crystal & symmetry & method & computed band gap [eV] \\
\hline
BaNaSb & P6̄2m, hexagonal & DFT-PBE & 0.8 \\